1. In5GaSb6 [P3m1], at 6 GPa: DFT-PBEsol theoretical band gap 0.00 eV
2. γ-Ge3N4 [Fd-3m], -1.6% biaxial strain in the (110) plane: r2SCAN50 theoretical band gap 6.26 eV